Calculated properties

Q: What does DFT (r2SCAN) give for tungsten replacing aluminum (W_Al) in copper dialuminide in #140 (structure: θ phase, supercell size: 96 sites)?
A: The magnetic moment of W is 0.00 μB.

Q: What does r2SCAN with HSE06 band edges give for cerium replacing dysprosium (Ce_Dy) in C-type dysprosium oxide (8a site, CN = 6 (O), d_avg = 2.28 Å) (remark: less sure for a partly filled d or f shell; a charge may not be stable; the host's gap may be too narrow; not checked against measurements)?
A: The transition level above valence band (0/-1) is 5.34 eV and the transition level below conduction band (0/-1) is 0.11 eV.

Task: estimate the DFT (r2SCAN) result for the N primary knock-on atom (PKA) in disilicon dinitride oxide (sinoite structure, axes c < b < a, PKA bonded to 3 Si, 200-atom supercell, 0 K, recoil about 3° off the line of one of its bonds, towards that neighbour, 3° from the nearest bond direction, 167° from the c axis, impact parameter 0.1 Å to the Si atom 1.7 Å ahead, single trajectory at 74 eV PKA energy) (remark: not checked against measurements).
Answer: potential energy over the perfect crystal's (at the trajectory's highest frame) 51.90 eV

Task: estimate the rev-vdW-DF2//r2SCAN+rVV10 result for the etch step (*N)2(*NH)Si(OH) + H2O(g) → (*N)2Si(OH)2···*NH2 (H2O adding across the Si-N back bond (to *NH), with a neighbouring group of the surface as the proton's relay) on amorphous Si3N4 functionalized with NH2 (4.3/nm²) and NH (4.3/nm²) (at the Si initially bonded to O (1.64 Å) and three N (1.71, 1.79 and 1.86 Å), 1.16 nm² cell) (remark: r2SCAN+rVV10 missed its lab check on barriers; its edge-sharing tetrahedra may be unusually reactive; one patch of a glass that a learned potential made; one site of one small amorphous model; other bonds change too; the surface is metastable, as it has a lower form).
Answer: activation barrier (from the adsorbed state) 2.46 eV, transition-state energy (relative to the separated reactants) 1.75 eV and reverse barrier 4.08 eV

Q: What does DFT (r2SCAN) give for zinc diffusion by exchange with a vacancy in Ti2CN in #141 (ordered compound, not a random alloy, X_Ti–V_Ti pair (X = migrating atom)) (remark: not checked against measurements; activation energies built on it missed their lab check)?
A: The migration barrier (in all three dimensions) is 3.86 eV and the top of the highest hop in which the guest moves (above the lowest guest-vacancy pair) is 1.05 eV.

Task: estimate the HSE06 on r2SCAN geometries result for a Ga atom (bonded to 5 O; 3.33 Å from the defect) at interstitial H (charge -1; as H on metal; nearest metals In at 1.8 Å, In at 2.2 Å, In at 2.5 Å, Ga at 3.0 Å and Ga at 3.2 Å) in a-InGaO (In:Ga = 1:1) (remark: such values missed their lab check; a learned potential made the glass; usually not the lowest form at this charge).
Answer: quadrupole coupling C_Q of ⁷¹Ga 10.5 MHz

Q: What does RPBE//rev-vdW-DF2 give for O2 adsorbed on CH2CHCH2-precovered Ru(0001) with 2.9 CH2CHCH2 per nm² (slab cell with a surface area of 1.02 nm²) (remark: the same calculation in rev-vdW-DF2 missed its lab check on clean surfaces; an adsorbed state may be short-lived)?
A: The adsorption energy (negative if bound) is -1.48 eV.

Q: What does transition-state theory on RPBE with r2SCAN+rVV10's prefactor give for one adsorbed palladium atom at a step with a triangular microfacet (B type) on the (111) surface of aluminum (remark: the same calculation in r2SCAN+rVV10 missed its lab check on barriers; the adatom is metastable, as it's lower once it enters or rearranges the surface; only a scale, as the barrier is under 3 kT)?
A: The rate per path of hopping on the terrace (25 °C) is 2.5e+11 s⁻¹, the rate per path of hopping on the terrace (100 °C) is 3.7e+11 s⁻¹, the rate per path of hopping on the terrace (250 °C) is 5.9e+11 s⁻¹ and the rate per path of hopping on the terrace (400 °C) is 7.6e+11 s⁻¹.